Computed values

Calculations on Ba2 O6 Ta1 V1 [I4/mmm] with r2SCAN+U yield an average QTAIM atomic volume of Ba of 20.8 Å^3, an average QTAIM atomic volume of Ta of 8.9 Å^3, an average QTAIM atomic volume of V of 8.0 Å^3 and an average QTAIM atomic volume of O of 12.4 Å^3.
With r2SCAN, we obtain for Ni1 Rh1 Sc4 [C2/c] an average QTAIM atomic volume of Sc of 13.9 Å^3, an average QTAIM atomic volume of Ni of 26.1 Å^3 and an average QTAIM atomic volume of Rh of 37.5 Å^3.
With r2SCAN+rVV10, we obtain for Bi1 Ga1 Ge2 [I-42d] an average QTAIM atomic volume of Ga of 20.2 Å^3, an average QTAIM atomic volume of Ge of 26.6 Å^3 and an average QTAIM atomic volume of Bi of 34.9 Å^3.
Calculations on Al5 Ba2 In1 Sr3 [P-6m2] with r2SCAN yield an average QTAIM atomic volume of Ba of 32.2 Å^3, an average QTAIM atomic volume of Sr of 22.2 Å^3, an average QTAIM atomic volume of In of 60.4 Å^3 and an average QTAIM atomic volume of Al of 29.1 Å^3.
With r2SCAN, we obtain for YCmV2O8 [I-4m2] an average QTAIM atomic volume of Y of 12.2 Å^3, a Bader basin volume averaged over Cm sites of 16.1 Å^3, an average QTAIM atomic volume of V of 7.5 Å^3 and an average QTAIM atomic volume of O of 15.3 Å^3.
Calculations on Br5 K4 Tl1 [I4/m] with r2SCAN+rVV10 yield an average QTAIM atomic volume of K of 21.9 Å^3, an average QTAIM atomic volume of Tl of 33.3 Å^3 and an average QTAIM atomic volume of Br of 46.2 Å^3.
Calculations on Al4 Cu2 Hf3 [C2/m] with r2SCAN yield an average QTAIM atomic volume of Hf of 15.8 Å^3, an average QTAIM atomic volume of Cu of 20.3 Å^3 and an average QTAIM atomic volume of Al of 15.4 Å^3.
Calculations on Co2 Nb1 Sc2 [Immm] with r2SCAN yield an average QTAIM atomic volume of Sc of 11.7 Å^3, an average QTAIM atomic volume of Nb of 21.2 Å^3 and an average QTAIM atomic volume of Co of 19.9 Å^3.
With r2SCAN, we obtain for Pd3 S4 V1 [P-43m] an average QTAIM atomic volume of Pd of 21.2 Å^3, an average QTAIM atomic volume of V of 9.2 Å^3 and an average QTAIM atomic volume of S of 26.6 Å^3.
With r2SCAN, we obtain for Cd1 Na6 O4 [P4_2/nmc] an average QTAIM atomic volume of Na of 9.0 Å^3, an average QTAIM atomic volume of Cd of 21.3 Å^3 and an average QTAIM atomic volume of O of 20.6 Å^3.
Calculations on In6 Sn1 Sr1 [Cmmm] with r2SCAN yield an average QTAIM atomic volume of Sr of 19.6 Å^3, an average QTAIM atomic volume of In of 28.5 Å^3 and an average QTAIM atomic volume of Sn of 30.7 Å^3.
Calculations on Cu2 Zr1 [P6/mmm] with r2SCAN yield an average QTAIM atomic volume of Zr of 14.4 Å^3 and an average QTAIM atomic volume of Cu of 15.5 Å^3.
With r2SCAN+rVV10, we obtain for C16H16N2O2Pd [P21/c] an average QTAIM atomic volume of N of 12.2 Å^3, an average QTAIM atomic volume of H of 6.3 Å^3, an average QTAIM atomic volume of Pd of 18.7 Å^3, an average QTAIM atomic volume of C of 9.8 Å^3 and an average QTAIM atomic volume of O of 14.6 Å^3.
With r2SCAN+U, we obtain for orthorhombic PrFeO3 an average QTAIM atomic volume of Pr of 16.4 Å^3, an average QTAIM atomic volume of Fe of 7.3 Å^3 and an average QTAIM atomic volume of O of 12.2 Å^3.
Calculations on LaYSc6 [P-6m2] with r2SCAN yield an average QTAIM atomic volume of La of 33.1 Å^3, an average QTAIM atomic volume of Y of 24.9 Å^3 and an average QTAIM atomic volume of Sc of 25.9 Å^3.
Calculations on Pd5SiBi [P4/mmm] with r2SCAN yield an average QTAIM atomic volume of Pd of 17.1 Å^3, an average QTAIM atomic volume of Si of 10.1 Å^3 and an average QTAIM atomic volume of Bi of 19.2 Å^3.
Calculations on CsKInCl3 [C2/m] with r2SCAN+rVV10 yield an average QTAIM atomic volume of Cs of 38.9 Å^3, an average QTAIM atomic volume of K of 22.5 Å^3, an average QTAIM atomic volume of In of 32.6 Å^3 and an average QTAIM atomic volume of Cl of 36.1 Å^3.
Calculations on Sr2Zn5Sn3 [P4mm] with r2SCAN yield an average QTAIM atomic volume of Sr of 20.2 Å^3, an average QTAIM atomic volume of Zn of 19.5 Å^3 and an average QTAIM atomic volume of Sn of 31.5 Å^3.
With r2SCAN, we obtain for Al4 Au3 Sn1 Y2 [P-4m2] an average QTAIM atomic volume of Y of 16.9 Å^3, an average QTAIM atomic volume of Au of 34.1 Å^3, an average QTAIM atomic volume of Al of 9.3 Å^3 and an average QTAIM atomic volume of Sn of 27.7 Å^3.
Calculations on In4 Ni1 Y1 [Cmcm] with r2SCAN yield an average QTAIM atomic volume of Y of 17.8 Å^3, an average QTAIM atomic volume of Ni of 16.6 Å^3 and an average QTAIM atomic volume of In of 24.0 Å^3.
Calculations on B4 Hf1 Ir3 [P6_3/m] with r2SCAN yield an average QTAIM atomic volume of Hf of 11.1 Å^3, an average QTAIM atomic volume of Ir of 16.2 Å^3 and an average QTAIM atomic volume of B of 6.8 Å^3.
With r2SCAN, we obtain for Cu7 K3 Ra1 S6 [C2/m] an average QTAIM atomic volume of K of 21.0 Å^3, an average QTAIM atomic volume of Ra of 30.3 Å^3, an average QTAIM atomic volume of Cu of 14.6 Å^3 and an average QTAIM atomic volume of S of 29.0 Å^3.
Calculations on K1 Sn1 Te3 Zn1 [P2_1/m] with r2SCAN+rVV10 yield an average QTAIM atomic volume of K of 22.6 Å^3, an average QTAIM atomic volume of Zn of 15.9 Å^3, an average QTAIM atomic volume of Sn of 22.8 Å^3 and an average QTAIM atomic volume of Te of 44.7 Å^3.
With r2SCAN, we obtain for Fe2 Ir1 Rh6 [C2/m] an average QTAIM atomic volume of Fe of 10.2 Å^3, an average QTAIM atomic volume of Rh of 14.4 Å^3 and an average QTAIM atomic volume of Ir of 15.1 Å^3.